{"formula": "LiAg23S8F8", "sg": "P1", "xc": "r²SCAN", "formation energy [eV/atom]": -0.63}
{"formula": "SnBi2Se", "sg": "R-3m", "xc": "r²SCAN+rVV10", "formation energy [eV/atom]": -0.06}
{"formula": "Sc7In8RuF48", "sg": "R-3", "xc": "r²SCAN", "formation energy [eV/atom]": -3.37}
{"formula": "Nb2P4O15", "sg": "P2_1", "xc": "r²SCAN", "formation energy [eV/atom]": -2.50}